First-principles data

crystal; symmetry; case; functional; substitution energy E_sub [eV]
Sn2Si6C7Ge; Cm; As substituting for C (site 2 of 7), 1 in 14; DFT (r2SCAN); 3.1